[DFT-PBEsol] W self-diffusion along the Σ13 (431)[-111] symmetric tilt grain boundary in bcc W (remark: the same calculation in r2SCAN missed its lab check): diffusion activation energy along [-111], including any defect formation = 3.18 eV, diffusion activation energy along [2-57], including any defect formation = 3.18 eV, change in diffusion activation energy from bulk to boundary (direction of lowest activation energy) = -1.96 eV
[scalar-relativistic CCSD(T)] isolated neutral B–Ag diatomic system, CM-frame energies, classical scattering off the repulsive wall of the lowest electronic state found (remark: not checked against measurements): diffusion cross section at 100 eV = 2.35 Å², diffusion cross section at 300 eV = 1.39 Å², diffusion cross section at 1000 eV = 0.643 Å², diffusion cross section at 3000 eV = 0.277 Å²
[RPBE ΔSCF on r²SCAN+rVV10 geometries] Mo(110) slab with a p(2×1) array of O adatoms in threefold-coordinated hollows (½ monolayer), C atom (bonded to 2 H and 2 C; 1.9 Å above the adsorbate-free surface's top heavy atom) of intact adsorbed 3-hexyne, adsorbed at an areal density of 0.89/nm² (remark: its lab check passed, but had no case like this; a bond of the surface opens): binding energy Eb of the carbon 1s level with respect to the Fermi energy after calibration to one experimental line = 284.40 eV
[r²SCAN+rVV10] amorphous SiO2 with 4.1 OH per nm², reaction O-H* + TaCl5 → O-TaCl4* + HCl at a full inhibitor layer of (dimethylamino)trimethylsilane (bound by SiMe3(NMe2) + H* → SiC3H9* + C2H7N; 2.8 per nm²), 1.45 nm² cell (remark: not checked against measurements; one patch of a glass that a learned potential made; the slab has a lower form): saddle-point energy relative to the isolated reactants = 1.58 eV, surface reaction barrier starting from the adsorbed state = 2.11 eV, increase in TS energy caused by the inhibitor, relative to the uninhibited surface, each at its best site = 2.00 eV, energy of the adsorbed products relative to the separated reactants = 0.36 eV, reaction energy to the fully separated products, referenced to the separated reactants = 0.58 eV
[HSE06 on r²SCAN geometries] amorphous InGaZnO4 (cooled at 270 K/ps), Zn atom (bonded to 4 O; 4.00 Å from the defect) at an O vacancy holding one H (charge -1; as H on metal; the missing O was bonded to 1 In, 1 Ga and 2 Zn; nearest metals Ga at 1.9 Å, Zn at 2.4 Å, Zn at 2.5 Å, In at 2.9 Å and Ga at 3.4 Å) (remark: such values missed their lab check; a learned potential made the glass; it may ionize in a larger cell; metals trap two of the electrons, and in HSE06 such forms are almost never as stable as charge +1): C_Q (e²qQ/h) of ⁶⁷Zn = -29.1 MHz
[DFT-PBEsol] amorphous Al2O3 with 7.2 F atoms/nm², band of the antisymmetric Al-F stretch of F bonded to two Al (mixed with the motion of the slab's own bonds; one mode per cell), lateral cell size 1.1 nm² (remark: not checked against measurements; one small patch, and a learned potential made the glass; less sure, as it couples to atoms that were held; rough, from few k-points): IR intensity per cell summed over both in-plane directions = 220 km/mol
[optB88-vdW//r²SCAN+rVV10] clean ruthenium (0001) surface, reaction [C7H5O]* + HfCp(NMe2)3 → NMe2* + [C7H5O]Hf(C5H5)(NMe2)2* (HfCp(NMe2)3 = (cyclopentadienyl)tris(dimethylamido)hafnium) at a full inhibitor layer of benzaldehyde (bound by benzaldehyde → C7H5O* + ½ H2; 2.5 per nm²), less one molecule per cell,, lateral cell area: 1.57 nm² (remark: not checked against measurements; an unconfirmed saddle): saddle-point energy relative to the isolated reactants = 0.20 eV, surface reaction barrier starting from the adsorbed state = 1.48 eV
[DFT-r2SCAN] an O vacancy in amorphous In2O3, 180-atom sample no. 7, Fermi level at the conduction band minimum, against ½O2 (remark: a learned potential made the glass; not checked against measurements): minimum formation energy among the sites for charge +2 = 0.91 eV, minimum formation energy among the sites for charge 0 = 1.92 eV
[PBEsol on HSE06 geometries] c-Si, interstitial hafnium atom (Hf(i)), charge 0, spin 1, about C3v symmetry, nucleus: Si with 4 Si at 2.34 to 2.46 Å and 1 Hf at 2.77 Å, 2.77 Å from the atom with the most spin, mean of 3 alike (remark: the ground state is unsure; sensitive to the k-mesh; the isotropic part lacks core polarization): isotropic ²⁹Si hyperfine parameter A_iso = -1.83 MHz, b(²⁹Si) (A∥ = a + 2b) = -4.61 MHz
[HSE06-D3(BJ)//r²SCAN+rVV10] Cl-covered monoclinic HfO2(-111), 9.2 Cl atoms/nm², reaction Hf(HCOO)* + 3 Cl* → Hf vacancy + HfCl3(HCOO)(g) at a top Hf atom (originally bonded to 4 O and 3 Cl), lateral cell area of 1.31 nm² (remark: not checked against measurements; a state may be metastable; includes the strain of a crowded layer; may include a rearrangement of the surface): desorption energy (E_des) of the etch product = 2.54 eV
[RPBE//rev-vdW-DF2] the reaction SiCl3CH3* → SiCl2CH3* + Cl* on Ru/Si-terminated CsCl-type RuSi(110) (remark: DFT didn't follow the whole path; the reactant is unbound in this method, so this means little): intrinsic activation energy of the surface step, from the adsorbed reactant = 0.93 eV
[RPBE on rev-vdW-DF2 geometries] one Sb atom on a free-standing 1H-TaS2 sheet with an O impurity on one S site of the upper surface (remark: not checked against measurements): permeation barrier through the sheet from the upper side, relative to the adsorption site where the atom lands = 4.24 eV, activation energy for passing through the sheet from below, starting from the landing site = 4.47 eV
[DFT-r2SCAN] amorphous In-Ga-Zn oxide (In:Ga:Zn = 1:2:1), In atom (bonded to 6 O; to 5 O without the defect; 2.44 Å from the defect) at an O vacancy (charge 0; the missing O was bonded to 3 In and 1 Ga; nearest metals In at 1.3 Å, Ga at 2.0 Å, In at 2.4 Å, In at 2.5 Å and Zn at 3.1 Å) (remark: not checked against measurements; a learned potential made the glass; with the core hole its sign may differ): initial-state In 1s core-level shift (CLS) from the mean In binding energy in the defect-free film = 0.75 eV, initial-state contribution to the In 1s binding energy shift, referenced to the same atom with no defect present = 0.08 eV
[r²SCAN with HSE06 band edges] beta-Si3N4, interstitial gold atom (Au(i)) (remark: a lower state may be missing; a charge may not be stable; such peaks were too low in GaN): luminescence peak if a centre of charge 0 captures a hole radiatively = 2.27 eV
[PBEsol ΔSCF on r²SCAN+rVV10 geometries] adsorbate-free CoSi2(111) cut to expose an intact Si-Co-Si sandwich layer, O atom (bonded to C, and to Si of the surface) of intact adsorbed CF3COOH, adsorbed at an areal density of 0.91/nm² (remark: its lab check passed, but had no case like this; at best metastable, as a reacted form is lower): binding energy Eb of the oxygen 1s level with respect to the Fermi energy after calibration to one experimental line = 531.97 eV
[ωB97M-V//r²SCAN+rVV10] β-phase ZrF4(100) with a single added ZrF4 unit, reaction Zr* + 4 F* + 2 C2H6(g) → ZrF2(C2H5)2(g) + 2 HF(g) at the added Zr atom (originally bonded to 6 F), lateral cell area of 1.54 nm² (remark: r2SCAN+rVV10 missed its lab check on which materials etch): overall reaction energy, normalized per atom removed = 6.97 eV
[r²SCAN ΔSCF on r²SCAN+rVV10 geometries] bare RuAl (110) substrate, surface Ru atom (bonded to H, 6 Al and 4 Ru; level with the adsorbate-free surface's top heavy atom; one of 2 alike) beside reacted GeH4 (split into GeH2 (on Ru) and 2 × H (on Ru)), adsorbed at an areal density of 1.00/nm² (remark: its lab check passed, but had no case like this; other products may be lower): EB(Ru 3d5/2) − EB(substrate Ru 3d5/2) = -0.02 eV, initial-state component of the Ru 3d5/2 binding energy shift with respect to the substrate line = 0.11 eV, final-state contribution to the Ru 3d5/2 core-level shift relative to the substrate peak = -0.13 eV
[DFT-r2SCAN] polar orthorhombic (Pca21) ZrO2 with Cr on 6.25% of the cation sites and compensating vacancies on 1.56% of the O sites, stress-free, one quasi-random Zr30Cr2O63 cell, single domain, axis 1 the long one and 3 along the polarization as counted from fluorite (remark: not checked against measurements): piezo coefficient d33 = -2.7 pm/V, piezo coefficient d31 = -3.1 pm/V, piezo coefficient d32 = -2.3 pm/V, piezo coefficient d15 = -3.6 pm/V, piezo coefficient d24 = 7.6 pm/V, d33,f with in-plane substrate clamping, along c = -4.29 pm/V
[r²SCAN-D4//ωB97X-D3(BJ)] gas-phase ion-pair formation e⁻ + Mo(CO)2(PMe3) → Mo(CO)2⁻ + PMe3⁺ + e⁻ (remark: not checked against measurements): thermochemical threshold at 0 K = 8.63 eV
[LAK on r²SCAN geometries] amorphous In-Ga-Zn oxide (In:Ga:Zn = 1:3:2), O atom (bonded to 2 Ga and 1 Zn; 3.35 Å from the defect) at interstitial H (charge -1; as a hydroxyl; nearest metals Ga at 2.4 Å, Zn at 2.5 Å, Zn at 2.5 Å, Zn at 2.7 Å and Ga at 2.7 Å) (remark: such values missed their lab check; a learned potential made the glass; metals trap two of the electrons, and in HSE06 such forms are almost never as stable as charge +1; includes a lasting rearrangement of the glass): ¹⁷O C_Q = 4.92 MHz
[DFT-PBEsol] cubic Cu in No. 225, impurity-diffusion jump of one iridium atom into a neighboring copper vacancy, 2.53 Å hop along (0, 0.5, 0.5) in fractional coordinates (remark: not checked against measurements): migration barrier = 1.33 eV
[r²SCAN+rVV10//rev-vdW-DF2] surface reaction SiH4(ad) → SiH3(ad) + H(ad) on the Si termination of C54-TiSi2(111) in the presence of 17.6 preadsorbed Ti atoms per nm², simulation cell of 1.36 nm² in the surface plane (remark: the same calculation in rev-vdW-DF2 missed its lab check on clean surfaces' barriers; the program warned about an electronic state; the saddle is mainly another motion than the bond's breaking; the clean surface's value is doubtful; it binds differently on the clean surface): ETS(covered) − ETS(clean), both relative to the gas phase = -0.10 eV
[DFT-HSE06] In substitutional at the Sn site of freestanding single-layer SnO (remark: not checked against measurements): E_form of the neutral defect relative to elemental solid In and α-Sn = 0.74 eV
[r²SCAN + spin-orbit coupling + Boltzmann transport with a constant mean free path] orthorhombic HfRuSi in No. 46, r2SCAN-relaxed structure, c < a < b (remark: not checked against measurements): orbital magnetoresistance with the field perpendicular to the current (three-axis average, field × mean free path = 100 T nm) = 1.8 %, orbital magnetoresistance with the field perpendicular to the current (three-axis average, field × mean free path = 1000 T nm) = 40 %, longitudinal orbital MR (three-axis average, field × mean free path = 100 T nm) = 0.48 %, longitudinal orbital MR (three-axis average, field × mean free path = 1000 T nm) = 9.5 %
[DFT-r2SCAN] oxygen vacancy (V_O) close to the interface between amorphous SiO2 and amorphous InGaZnO4, 6.3 Å into the amorphous InGaZnO4 from interface 2, total charge +2, reaction: H in the O vacancy + H on a nearby anion → the vacancy + H2 (remark: one path at one site in one model; the reactants have a lower arrangement; not checked against measurements): forward reaction barrier = 0.64 eV
[r²SCAN+rVV10] a free-standing (001) film of 6 cation layers cut from monoclinic (P21/c) ZrO2, with 2 HCl taken up on each face per 27 Å² cell (remark: not checked against measurements; sensitive to the arrangement of H): magnitude of the vacuum-level offset between the two faces = 0.01 eV, change in ionization potential relative to the bare film (from the bulk VBM, averaged over both surfaces) = 1.37 eV
[r²SCAN + spin-orbit coupling] cubic LiPdAl2 in No. 225, r2SCAN-relaxed structure: average Fermi velocity = 11.5 ×10⁵ m/s
[DFT-HSE06] beta-Ga2O3 in No. 12, nitrogen–carbon defect pair (N(O)–C(O)), lowest-energy configuration for each charge state (remark: not checked against measurements): ΔV_rel (q = +3, EF = EV) = 10.2 Å³, Ω_rel for q = +3 with EF at the conduction-band minimum = 32.5 Å³, sensitivity of the defect formation energy to biaxial tensile strain in the (001) plane, charge state +3, electron chemical potential at the VBM = -67 meV/%, strain sensitivity of the charged-state formation energy at the VBM, q = +3, uniaxial tensile stress along [100], signed per unit tensile strain = 66 meV/%
[HSE06-D3(BJ)//r²SCAN+rVV10] H-covered 4H-SiC(0001) with one adatom bound to each topmost Si, etch step (*C)3SiH + CF3(g) → (*C)3Si• + CHF3(g) (CF3• taking H), periodic slab with a lateral area of 0.98 nm² (remark: on the hexagonally stacked one of this polytype's two terraces): slab LUMO energy vs. vacuum after reaction, with any gas-phase product removed = -3.42 eV
[r²SCAN on r²SCAN+rVV10 geometries] phosphorus-doped oxide (PSG) with 1 P per 8 Si (Si32P4O74 cell), reaction P-O + H2O → P-OH + H-O of one molecule with one P-O bond, at one 1.58 Å bond picked for a low transition state and for a low product, with the attacked P bonded to 4 O, and the leaving O to 1 P and 1 Si at an angle of 147° to the bond (remark: not checked against measurements; the glass is a bond-switching model): ΔE(free molecule + empty glass → pre-reaction complex) = -0.37 eV
[PBEsol ΔSCF on r²SCAN geometries] anatase TiO2 in I41/amd, N on O's site, charge -1, atom: O with 3 Ti at 1.89 to 2.12 Å, 4.0 Å from the defect (remark: such values missed their lab check): O 1s core-level shift relative to the perfect crystal = -0.19 eV
[PBE0-D3(BJ)//ωB97X-D3(BJ)] the gas-phase dissociative ionization e⁻ + BF(NH3) → B(NH3)⁺ + F + 2 e⁻ (remark: not checked against measurements): thermochemical threshold at 0 K = 13.10 eV